Within transition-state theory on HSE06-D3(BJ)//r2SCAN+rVV10, the reaction O-H* + SiH2(NEt2)2 → O-SiH2(NEt2)* + HNEt2 (SiH2(NEt2)2 = bis(diethylamino)silane) on amorphous SiO$_2$ with 4.1×10¹⁴ OH/cm² (surface cell area 1.45 nm², p = 10 Pa) (remark: r2SCAN+rVV10 missed its lab check on sticking probabilities; one patch of a glass that a learned potential made; the reference surface relaxed to a lower form; the slab has a lower form) is found to have a log10(net TOF / s⁻¹) at 150 °C, without competing reactions of 4.1, a log10(net TOF / s⁻¹) at 250 °C, without competing reactions of 3.0, a log10(net TOF / s⁻¹) at 350 °C, without competing reactions of 1.9 and a log10(net TOF / s⁻¹) at 450 °C, without competing reactions of 1.0.